Task: estimate the HSEsol result for an ultrathin sheet of SnSSe (two layers, turned 180°, Se over Sn).
Answer: calculated direct band gap 1.770 eV

Task: estimate the SevenNet-0+D3(BJ) (machine-learned potential) result for SiS2-type BeCl₂.
Answer: isotropic shear modulus μ (Hill approximation) 6.79 GPa, polycrystalline Young's modulus (Hill) 16.50 GPa and Poisson's ratio (Voigt–Reuss–Hill average) 0.215

Q: What does PBE give for monoclinic ordered Hf₀.₅Ti₀.₅N in C2/m?
A: The density of states N(E) averaged over approximately EF ± 0.4 eV is 0.399 states/eV per atom.

Q: What does PBE give for zinc-blende AlSb?
A: The estimated Vickers hardness (empirical correlation) is 4.342 GPa, the longitudinal sound speed in the polycrystalline material is 4.638 km/s, the transverse sound velocity vt of the polycrystalline aggregate is 2.654 km/s and the Debye temperature from elastic constants is 281.8 K.
In the lab, it shows a Knoop hardness of 413 kgf/mm² (zincblende, 300 K), a longitudinal speed of sound of 4.85 km/s (298 K), a transverse speed of sound of 2.84 km/s and a Debye temperature of 295 K (sphalerite, 300 K).

Task: estimate the PBEsol result for tetragonal CsAlF₄ in I4̄m2.
Answer: calculated band gap 6.66 eV

Task: estimate the HSEsol result for TiWV2O8 in P2 (1 + 1 superlattice).
Answer: calculated band gap 1.72 eV

Q: What does LDA give for an ultrathin sheet of FeBr₂ (two layers, parallel, Br over Br)?
A: The net spin moment is 1.33 μB per atom.

Q: What does PET-MAD-S 1.6 (machine-learned potential) give for orthorhombic ZnCdTi₂C₂Se₂ in Pmm2 (2 + 2 superlattice)?
A: The V/N is 18.5 Å³ per atom.

Task: estimate the PBE+D3(BJ) result for an ultrathin sheet of CdInAlS₄ (remark: doubtful).
Answer: ionisation energy 5.19 eV

Q: What does PET-OMat-S (machine-learned potential) give for hexagonal ThAg₂ in P6/mmm?
A: The elastic modulus C44 is 26.53 GPa, the Poisson's ratio (Voigt–Reuss–Hill average) is 0.337, the longitudinal sound speed in the polycrystalline material is 3.372 km/s, the transverse sound velocity vt of the polycrystalline aggregate is 1.674 km/s and the Debye temperature from elastic constants is 196.0 K.

Q: What does PET-OMat-S (machine-learned potential) give for orthorhombic Ti₄Al₂BiSb in Pmm2 (2 + 2 superlattice)?
A: The formation energy is -0.18 eV per atom.

Q: What does rev-vdW-DF2 give for a sheet of C (two layers, parallel, C over a hollow) (remark: doubtful)?
A: The E_vac − EF is 4.44 eV.